Computed values

| crystal | symmetry | system | theory | remark | result |
|---|---|---|---|---|---|
| V_O + H near the interface of a-HfO₂ on a-SiO₂ | - | 2.7 Å into the a-HfO₂ from interface 1 | HSE06 | one site in one model; includes a wider rearrangement of the stack; a lower structure may be missing; not checked against measurements | H binding energy with EF at midgap of a-HfO₂ (free-atom reference, positive = bound) 2.24 eV |
| hydroxylated α-cristobalite SiO₂(101) (single silanols, 4.9 OH/nm²) | - | reaction O-GeF3* + H2O → O-GeF2(OH)* + HF (co-reactant's ligand exchange; following O-H* + GeF4 → O-GeF3* + HF; the grafted Ge is bonded to one O of the surface), cell area 1.63 nm² | transition-state theory on HSE06-D3(BJ)//r²SCAN+rVV10 | r2SCAN+rVV10 missed its lab check on barriers; a higher saddle may lie on the way; the products lie above the transition state | log10 of the gas-surface reaction rate per available site (s⁻¹) at a reactant partial pressure of 1 Torr and 100 °C 4.8; log10 of the gas-surface reaction rate per available site (s⁻¹) at a reactant partial pressure of 1 Torr and 200 °C 3.8; log10 of the gas-surface reaction rate per available site (s⁻¹) at a reactant partial pressure of 1 Torr and 300 °C 3.1; log10 of the gas-surface reaction rate per available site (s⁻¹) at a reactant partial pressure of 1 Torr and 400 °C 2.7; log10(kf/s⁻¹) at 100 °C starting from the adsorbed pre-reaction complex 8.4; log10(kf/s⁻¹) at 200 °C starting from the adsorbed pre-reaction complex 9.1 |
| ordered Hf₀.₅Zr₀.₅O₂ | No. 65 | Co in an interstitial position (Coᵢ) | DD-RSH-CAM | a lower state may be missing; this method missed its lab check on levels | ZPL energy for electron capture by the +3 charge state 4.50 eV; reorganization energy for electron capture by the q = +3 defect 1.25 eV; average phonon energy for electron capture in charge state +3 75 meV; Huang–Rhys factor (lower bound) for electron capture in the +3 charge state 16.7; classical barrier height Eb for radiationless electron capture at defect charge +3 2.10 eV; emission peak energy for radiative electron capture in charge state +3 3.24 eV |
| Ge dangling bond (backed by two Ge and one Si) with B in place of the Ge near the interface of SiO2 on relaxed Si0.25Ge0.75(001) | - | located in Si₀.₂₅Ge₀.₇₅, interface 2 at a distance of 0.5 Å | HISS | one site in one model; not checked against measurements | passivation reaction energy (negative if exothermic) exchanging atoms with α-rhombohedral B and Ge (Fermi level at mid-gap of Si0.25Ge0.75) 1.00 eV |
| neutral Si–Ge bond hydrolysis in Si(GeH₃)(OH)₂–GeH₃ (SiGe cluster model) in water | - | pure water, 4 explicit water molecules added, via the associative pathway | ωB97M-V/SMD//B3LYP-D4 | this method missed its lab check; the change with temperature is unreliable; ωB97M-V's barriers for Ge and SiGe are far above those from measured etch rates | ΔG‡(80 °C, largest rise from reactants or any earlier minimum) 79.9 kJ/mol; lg(k/s⁻¹) per bond from Eyring theory in pure H2O at 80 °C 1.0; ΔG‡(160 °C, largest rise from reactants or any earlier minimum) 95.5 kJ/mol; lg(k/s⁻¹) per bond from Eyring theory in pure H2O at 160 °C 1.4 |
| F-covered Si(100)-p(2×1) with all dimers doubly occupied (one F per dimer Si) | - | F atom (bonded to Si of the surface; one of 3 alike) of reacted ClF3 (split into Cl (on Si) and 3 × F (on Si)), θ = 0.85 nm⁻² | r²SCAN ΔSCF on r²SCAN+rVV10 geometries | other products may be lower | F 1s core-level binding energy (CLBE, from the surface's pre-adsorption vacuum level, aligned to one measured peak) 692.34 eV |
| non-crystalline In-Zn oxide of metal composition In:Zn = 5:1 | - | O atom (bonded to 3 In and 1 Zn; 2.69 Å from the defect) at interstitial H (charge -1; as a hydroxyl; nearest metals In at 2.6 Å, In at 3.0 Å, In at 3.0 Å, In at 3.3 Å and In at 3.3 Å) | HSE06 on r²SCAN geometries | such values missed their lab check; a learned potential made the glass; the structure isn't a minimum in HSE06; it may ionize in a larger cell; metals trap two of the electrons, and in HSE06 such forms are almost never as stable as charge +1; includes a lasting rearrangement of the glass | C_Q (e²qQ/h) of ¹⁷O -2.00 MHz |
| amorphous InGaZnO₄ surface carrying 6.9 × 10¹⁴ OH/cm² | - | band of the scissor of SiH2 bonded to two O (one mode per cell) at the reacting site after the step O-H* + O-SiH2(NHtBu)* → (O)2SiH2* + tBuNH2 (earlier: SiH2(NHtBu)2 binds at O-H and loses NHtBu as tBuNH2), 1.2 nm² surface cell | PBEsol | not checked against measurements; one small patch, and a learned potential made the glass; the product may have lower forms | out-of-plane IR intensity per cell 69 km/mol |
| Ge–O bond cleavage in Ge(OH)₃-OSiH₃ (a cluster model of SiGe oxide) by aqueous HF₂⁻ | - | no added explicit waters, c(etchant) = 1 mol dm⁻³, via an associative pathway | PBE0-D3(BJ)/SMD//B3LYP-D4 | this method missed its lab check; with so few waters the barrier may be far off | ΔG‡(25 °C, largest rise from reactants or any earlier minimum) 30.9 kJ/mol; lg(k/s⁻¹) per bond from Eyring theory at 25 °C and c(etchant) = 1 mol/L 7.4 |
| GaMe3 adsorbed on bare 4H-SiC(11-20) | - | adsorbed as the whole molecule, 0.93 per square nanometre | ωB97M-V//r²SCAN+rVV10 | the same calculation in r2SCAN+rVV10 missed its lab check; partly dissociated, with a bond stretched by over 18%; at best metastable, as a reacted form is lower in r2SCAN+rVV10 | adsorption energy (negative if bound) -2.58 eV |
| the aqueous cleavage of the Si-O bond of Si(OH)2-O in the ring Si(OH)2O(SiH2O)3 (a cluster model of SiO2) by F⁻ with NH4⁺ | - | 3 further explicit waters, etchant at 1 mol/L, its parts already together, associative path | ωB97M-V/C-PCM//B3LYP-D4 | this method missed its lab check | Gibbs free energy of the reactant complex relative to the separated reactants at 25 °C 15.7 kJ/mol; free energy of the Si–F bond-forming transition state TS1 relative to the isolated reactants at 25 °C 42.5 kJ/mol; ΔG of the adduct intermediate with respect to the separate reactants at 25 °C 20.3 kJ/mol; ΔG‡(TS2) with respect to the separated reactants for Si–O bond scission at 25 °C 61.2 kJ/mol; ΔG(separated reactants → product complex) at 25 °C 27.3 kJ/mol |
| AlH₂(acac)* → AlH₂* + acac* on the Al-terminated NiAl(100) surface | - | acac: acetylacetonate | harmonic transition-state theory on RPBE//rev-vdW-DF2 | - | log10 of the reverse rate coefficient in s⁻¹ per surface site at 300 °C, for unit coverages of the reacting species 7.4; reactive sticking coefficient at 300 °C (log10) 0.0 |